Computed values

Crystal	Symmetry	Case	Theory	Remark	H⁺ formation energy at the hydrogen donor level [eV]
Tm2BaO4	Cmcm, orthorhombic	interstitial H	derived from HSE06, and from the study of a defect (r2SCAN, against HSE06's band edges)	4f levels left out	1.43
InNaO2	R-3m, rhombohedral	interstitial H	derived from HSE06, and from a hydrogen-like model (on r2SCAN's band mass), and from the study of a defect (r2SCAN, against HSE06's band edges)	-	2.05
NbScSi2O8	I-4m2, tetragonal	interstitial H	derived from HSE06, and from the study of a defect (r2SCAN, against HSE06's band edges, with one trapped carrier's self-interaction removed), and from the study of a defect (r2SCAN, against HSE06's band edges)	-	1.69
In3Al5O12	Ia-3d	interstitial H	derived from HSE06, and from a hydrogen-like model (on r2SCAN's band mass), and from the study of a defect (r2SCAN, against HSE06's band edges)	-	2.28
MgGa2O4	P4122	interstitial H	derived from HSE06, and from the study of a defect (r2SCAN, against HSE06's band edges)	-	2.66
Sc2Mg2O5	Cmcm, orthorhombic	interstitial H	derived from HSE06, and from the study of a defect (r2SCAN, against HSE06's band edges)	-	2.43
Sc2Ca2O5	Pbam, orthorhombic	interstitial H	derived from HSE06, and from the study of a defect (r2SCAN, against HSE06's band edges)	-	1.83
GaNaSiO4	R3, rhombohedral	interstitial H	derived from HSE06, and from the study of a defect (r2SCAN, against HSE06's band edges)	-	2.11